Simulation summary

According to LAK on r²SCAN geometries, an O atom (bonded to 2 Ga and 1 Zn; 2.73 Å from the defect) at interstitial H (charge +1; as a hydroxyl; nearest metals Zn at 2.5 Å, Zn at 2.5 Å, In at 2.6 Å, In at 2.7 Å and In at 2.8 Å) in In-Ga-Zn oxide (amorphous, 1:3:2 metal atomic ratio) (remark: such values missed their lab check; a learned potential made the glass) has a ¹⁷O quadrupolar coupling constant C_Q of 4.98 MHz.
According to DFT (r2SCAN), an O atom (bonded to 3 Ga; 2.40 Å from the defect) at an O vacancy (charge 0; the missing O was bonded to 4 Ga; nearest metals Ga at 1.2 Å, Ga at 1.7 Å, Ga at 2.2 Å, Ga at 2.5 Å and Ga at 3.5 Å) in amorphous Ga2O3 (remark: such values missed their lab check; a learned potential made the glass) has a ¹⁷O quadrupolar coupling constant C_Q of 6.87 MHz and an EFG asymmetry parameter η of 0.40.
At the LAK on r²SCAN geometries level, an O atom (bonded to 2 In and 2 Zn; 3.02 Å from the defect) at an O vacancy holding one H (charge +1; as H on metal; the missing O was bonded to 3 In; nearest metals In at 1.7 Å, In at 2.0 Å, In at 3.3 Å, Zn at 3.5 Å and In at 3.6 Å) in In-Zn-O in the amorphous phase (In:Zn at. ratio 2:1) (remark: such values missed their lab check; a learned potential made the glass; includes a lasting rearrangement of the glass) shows a ¹⁷O quadrupolar coupling constant C_Q of 2.40 MHz.
According to HSE06 on r²SCAN geometries, an O atom (bonded to 1 Ga and 3 Zn; 3.50 Å from the defect) at interstitial H (charge +1; as a hydroxyl; nearest metals Zn at 2.5 Å, Zn at 2.6 Å, In at 2.8 Å, In at 2.8 Å and In at 3.2 Å) in amorphous In-Ga-Zn oxide (In:Ga:Zn = 2:1:2) (remark: such values missed their lab check; a learned potential made the glass; includes a lasting rearrangement of the glass) has a ¹⁷O quadrupolar coupling constant C_Q of 3.99 MHz.
According to LAK on r²SCAN geometries, an O atom (bonded to 1 In, 1 Ga and 2 Zn; 3.34 Å from the defect) at interstitial H (charge +1; as a hydroxyl; nearest metals In at 2.5 Å, Zn at 2.5 Å, Zn at 2.5 Å, Ga at 2.8 Å and Zn at 3.1 Å) in amorphous InGaZnO4 (remark: such values missed their lab check; a learned potential made the glass) has a ¹⁷O quadrupolar coupling constant C_Q of 2.58 MHz.
According to LAK on r²SCAN geometries, an O atom (bonded to 1 In and 3 Zn at 1.99 to 2.12 Å) in amorphous In-Zn oxide (In:Zn = 1:5) (defect-free, quenched sample 6) (remark: such values missed their lab check; a learned potential made the glass) has a ¹⁷O quadrupolar coupling constant C_Q of -2.95 MHz.
At the LAK on r²SCAN geometries level, an O atom (bonded to 3 Ga; 3.90 Å from the defect) at an O vacancy with two H 3.5 and 4.1 Å away (charge 0; as two H on metals; the missing O was bonded to 1 In and 2 Ga; the metals nearest to the vacant site are Ga at 2.0 Å, In at 2.0 Å, Ga at 2.3 Å, In at 3.0 Å and In at 3.5 Å) in amorphous In-Ga oxide (In:Ga = 1:2) (remark: such values missed their lab check; a learned potential made the glass) shows a ¹⁷O quadrupolar coupling constant C_Q of 6.27 MHz.
According to DFT (r2SCAN), an O atom (bonded to 2 In and 1 Zn; 3.49 Å from the defect) at interstitial H (charge -1; as H on metal; nearest metals In at 1.8 Å, Zn at 2.0 Å, In at 2.6 Å, Ga at 3.0 Å and Ga at 3.2 Å) in amorphous In-Ga-Zn oxide (In:Ga:Zn = 4:1:1) (remark: such values missed their lab check; a learned potential made the glass; usually not the lowest form at this charge) has a ¹⁷O quadrupolar coupling constant C_Q of 5.54 MHz and an EFG asymmetry parameter η of 0.32.
At the HSE06 on r²SCAN geometries level, an O atom (bonded to 2 In and 1 Ga; 3.43 Å from the defect) at an O vacancy holding one H (charge -1; as H on metal; the missing O was bonded to 2 In and 1 Ga; nearest metals Ga at 1.9 Å, In at 2.3 Å, In at 2.3 Å, In at 3.3 Å and In at 3.5 Å) in In-Ga-Zn oxide (amorphous, 3:2:1 metal atomic ratio) (remark: such values missed their lab check; a learned potential made the glass; it may ionize in a larger cell; metals trap two of the electrons, and in HSE06 such forms are almost never as stable as charge +1) shows a ¹⁷O quadrupolar coupling constant C_Q of 5.05 MHz.
According to LAK on r²SCAN geometries, an O atom (bonded to 1 In and 3 Zn; 3.43 Å from the defect) (the lower in coupling of 2 such) at an O vacancy holding one H (charge -1; as H on metal; the missing O was bonded to 1 In and 2 Zn; nearest metals Zn at 1.7 Å, In at 1.9 Å, Zn at 2.0 Å, Zn at 3.1 Å and Zn at 3.4 Å) in In-Zn-O in the amorphous phase (In:Zn at. ratio 1:1) (remark: such values missed their lab check; a learned potential made the glass; it may ionize in a larger cell; metals trap two of the electrons, and in HSE06 such forms are almost never as stable as charge +1) has a ¹⁷O quadrupolar coupling constant C_Q of -1.77 MHz.
At the DFT (r2SCAN) level, an O atom (bonded to 2 Ga and 1 Zn; 3.89 Å from the defect) at interstitial H (charge +1; as a hydroxyl; nearest metals Ga at 2.4 Å, Ga at 2.6 Å, Zn at 2.6 Å, Ga at 2.6 Å and Zn at 3.2 Å) in Ga-Zn-O in the amorphous phase (Ga:Zn at. ratio 2:1) (remark: such values missed their lab check; a learned potential made the glass) shows a ¹⁷O quadrupolar coupling constant C_Q of 4.39 MHz and an EFG asymmetry parameter η of 0.67.
At the r²SCAN with semicore states level, an O atom (bonded to 4 Zn at 1.87 to 2.07 Å) in amorphous Ga-Zn oxide (Ga:Zn = 1:5) (defect-free, quenched sample 4) (remark: such values missed their lab check; a learned potential made the glass) shows a ¹⁷O quadrupolar coupling constant C_Q of -2.24 MHz.
According to r²SCAN with semicore states, an O atom (bonded to 1 In and 2 Ga at 1.84 to 2.10 Å) in amorphous In-Ga oxide (In:Ga = 1:5) (defect-free, quenched sample 6) (remark: such values missed their lab check; a learned potential made the glass) has a ¹⁷O quadrupolar coupling constant C_Q of 5.15 MHz.
At the DFT (r2SCAN) level, an O atom (bonded to 3 In; 3.96 Å from the defect) at an O vacancy (charge 0; the missing O was bonded to 1 In and 2 Ga; nearest metals Ga at 1.7 Å, Ga at 2.0 Å, In at 2.4 Å, In at 2.9 Å and Ga at 3.7 Å) in In-Ga-O in the amorphous phase (In:Ga at. ratio 2:1) (remark: such values missed their lab check; a learned potential made the glass; it may ionize in a larger cell) shows a ¹⁷O quadrupolar coupling constant C_Q of 3.85 MHz and an EFG asymmetry parameter η of 0.56.
According to r²SCAN with semicore states, an O atom (bonded to 2 In and 2 Zn at 2.01 to 2.16 Å) in In-Ga-Zn oxide (amorphous, 5:1:6 metal atomic ratio) (defect-free, melt-quenched sample 7) (remark: such values missed their lab check; a learned potential made the glass) has a ¹⁷O quadrupolar coupling constant C_Q of -2.05 MHz.
At the LAK on r²SCAN geometries level, an O atom (bonded to 3 In and 1 Zn at 1.92 to 2.34 Å) in amorphous In-Ga-Zn oxide (In:Ga:Zn = 3:1:1) (defect-free, quenched sample 5) (remark: such values missed their lab check; a learned potential made the glass) shows a ¹⁷O quadrupolar coupling constant C_Q of 1.60 MHz.
According to LAK on r²SCAN geometries, an O atom (bonded to 2 In and 2 Zn; 3.65 Å from the defect) at interstitial H (charge +1; as a hydroxyl; nearest metals Zn at 2.3 Å, Zn at 2.4 Å, Zn at 2.6 Å, In at 2.8 Å and Zn at 3.0 Å) in amorphous In-Ga-Zn oxide (In:Ga:Zn = 5:1:3) (remark: such values missed their lab check; a learned potential made the glass) has a ¹⁷O quadrupolar coupling constant C_Q of 4.23 MHz.
According to LAK on r²SCAN geometries, an O atom (bonded to 1 Ga and 3 Zn at 1.90 to 2.11 Å) in In-Ga-Zn oxide (amorphous, 2:1:3 metal atomic ratio) (defect-free, melt-quenched sample 3) (remark: such values missed their lab check; a learned potential made the glass) has a ¹⁷O quadrupolar coupling constant C_Q of -1.65 MHz.
At the LAK on r²SCAN geometries level, an O atom (bonded to 3 In and 1 Zn at 2.00 to 2.43 Å) in In-Zn-O in the amorphous phase (In:Zn at. ratio 5:1) (defect-free, melt-quenched sample 4) (remark: such values missed their lab check; a learned potential made the glass) shows a ¹⁷O quadrupolar coupling constant C_Q of 5.16 MHz.
At the HSE06 on r²SCAN geometries level, an O atom (bonded to 2 Ga; to 1 In and 2 Ga without the defect; 3.74 Å from the defect) at interstitial H (charge -1; as a hydroxyl; nearest metals Ga at 2.4 Å, Ga at 2.5 Å, In at 2.5 Å, Ga at 3.3 Å and Ga at 3.5 Å) in amorphous In-Ga-Zn oxide (In:Ga:Zn = 1:4:1) (remark: such values missed their lab check; a learned potential made the glass; the structure isn't a minimum in HSE06; metals trap two of the electrons, and in HSE06 such forms are almost never as stable as charge +1; includes a lasting rearrangement of the glass; the sign means little, as η is near 1) shows a ¹⁷O quadrupolar coupling constant C_Q of 5.04 MHz.
According to HSE06 on r²SCAN geometries, an O atom (bonded to 3 Ga and 1 Zn; 3.70 Å from the defect) at interstitial H (charge -1; as H on metal; nearest metals Ga at 1.5 Å, Ga at 2.4 Å, Ga at 2.6 Å, Ga at 3.0 Å and Ga at 3.1 Å) in Ga-Zn-O in the amorphous phase (Ga:Zn at. ratio 5:1) (remark: such values missed their lab check; a learned potential made the glass; usually not the lowest form at this charge) has a ¹⁷O quadrupolar coupling constant C_Q of 3.64 MHz.
According to LAK on r²SCAN geometries, an O atom (bonded to 4 Zn; 2.97 Å from the defect) at two interstitial H from a split H2 (charge 0; as one H on metal and a hydroxyl; the metals nearest to either H are Zn at 1.7 Å, Zn at 1.8 Å, Ga at 2.3 Å, Zn at 2.5 Å and In at 2.7 Å) in In-Ga-Zn oxide (amorphous, 1:3:6 metal atomic ratio) (remark: such values missed their lab check; a learned potential made the glass) has a ¹⁷O quadrupolar coupling constant C_Q of -1.90 MHz.
According to LAK on r²SCAN geometries, an O atom (bonded to 1 Ga and 2 Zn at 1.84 to 1.95 Å) in amorphous Ga-Zn oxide (Ga:Zn = 1:1) (defect-free, quenched sample 5) (remark: such values missed their lab check; a learned potential made the glass) has a ¹⁷O quadrupolar coupling constant C_Q of 4.97 MHz.
At the LAK on r²SCAN geometries level, an O atom (bonded to 2 In and 2 Zn; 3.44 Å from the defect) at an O vacancy (charge 0; the missing O was bonded to 4 Zn; nearest metals Zn at 1.4 Å, Zn at 1.6 Å, Zn at 1.7 Å, Zn at 2.3 Å and Zn at 3.1 Å) in In-Zn-O in the amorphous phase (In:Zn at. ratio 1:2) (remark: such values missed their lab check; a learned potential made the glass) shows a ¹⁷O quadrupolar coupling constant C_Q of 1.58 MHz.
At the LAK on r²SCAN geometries level, an O atom (bonded to 3 In and 1 Ga; 3.62 Å from the defect) at an O vacancy with one H 2.1 Å away (charge -1; as H on metal; the missing O was bonded to 2 In and 1 Ga; the metals nearest to the vacant site are Ga at 1.5 Å, In at 1.7 Å, In at 2.3 Å, Ga at 3.8 Å and In at 3.9 Å) in amorphous In-Ga-Zn oxide (In:Ga:Zn = 2:1:1) (remark: such values missed their lab check; a learned potential made the glass; metals trap two of the electrons, and in HSE06 such forms are almost never as stable as charge +1) shows a ¹⁷O quadrupolar coupling constant C_Q of 2.78 MHz.
At the DFT (r2SCAN) level, an O atom (bonded to 2 In and 1 Ga; 3.28 Å from the defect) at interstitial H (charge -1; as a hydroxyl; nearest metals Zn at 2.3 Å, Ga at 2.5 Å, In at 2.7 Å, In at 3.0 Å and Ga at 3.1 Å) in In-Ga-Zn oxide (amorphous, 2:3:1 metal atomic ratio) (remark: such values missed their lab check; a learned potential made the glass; it may ionize in a larger cell; metals trap two of the electrons, and in HSE06 such forms are almost never as stable as charge +1; includes a lasting rearrangement of the glass) shows a ¹⁷O quadrupolar coupling constant C_Q of 5.20 MHz and an EFG asymmetry parameter η of 0.48.
According to LAK on r²SCAN geometries, an O atom (bonded to 1 In, 1 Ga and 2 Zn; 3.29 Å from the defect) at an O vacancy with one H 4.0 Å away (charge -1; as H on metal; the missing O was bonded to 2 In and 2 Zn; the metals nearest to the vacant site are In at 1.3 Å, In at 1.7 Å, In at 2.8 Å, Zn at 3.8 Å and Ga at 3.8 Å) in In-Ga-Zn oxide (amorphous, 3:1:2 metal atomic ratio) (remark: such values missed their lab check; a learned potential made the glass; metals trap two of the electrons, and in HSE06 such forms are almost never as stable as charge +1) has a ¹⁷O quadrupolar coupling constant C_Q of 2.50 MHz.
According to HSE06 on r²SCAN geometries, an O atom (bonded to 3 Ga; to 1 In and 3 Ga without the defect; 1.82 Å from the defect) at an O vacancy (charge +2; the missing O was bonded to 2 In and 2 Ga; nearest metals Ga at 2.0 Å, Ga at 2.1 Å, In at 2.4 Å, In at 2.5 Å and Ga at 3.2 Å) in In-Ga-O in the amorphous phase (In:Ga at. ratio 1:1) (remark: such values missed their lab check; a learned potential made the glass) has a ¹⁷O quadrupolar coupling constant C_Q of -5.34 MHz.
According to DFT (r2SCAN), an O atom (neighbours In at 2.05 Å (which has 4 O), In at 2.09 Å (5 O), In at 2.10 Å (6 O); 2.91 Å from the defect) at an O vacancy (charge 0; the missing O was bonded to 4 In; nearest metals In at 1.9 Å, In at 2.1 Å, In at 2.3 Å, In at 2.8 Å and In at 3.9 Å) in amorphous In2O3 (remark: such values missed their lab check; a learned potential made the glass; the structure isn't a minimum in HSE06; it may ionize in a larger cell; the sign means little, as η is near 1) has a ¹⁷O quadrupolar coupling constant C_Q of -4.45 MHz and an EFG asymmetry parameter η of 0.96.
According to HSE06 on r²SCAN geometries, an O atom (bonded to 2 In and 1 Ga; 3.52 Å from the defect) at interstitial H (charge -1; as H on metal; nearest metals Ga at 1.6 Å, Zn at 2.6 Å, Ga at 2.8 Å, Zn at 2.9 Å and In at 3.0 Å) in amorphous In-Ga-Zn oxide (In:Ga:Zn = 1:2:1) (remark: such values missed their lab check; a learned potential made the glass; usually not the lowest form at this charge; includes a lasting rearrangement of the glass) has a ¹⁷O quadrupolar coupling constant C_Q of 5.13 MHz.
At the DFT (r2SCAN) level, an O atom (bonded to 2 In and 1 Ga; 3.89 Å from the defect) at interstitial H (charge +1; as a hydroxyl; nearest metals Ga at 2.2 Å, In at 2.6 Å, In at 2.6 Å, In at 2.7 Å and In at 2.7 Å) in In-Ga-O in the amorphous phase (In:Ga at. ratio 3:1) (remark: such values missed their lab check; a learned potential made the glass) shows a ¹⁷O quadrupolar coupling constant C_Q of 3.98 MHz and an EFG asymmetry parameter η of 0.59.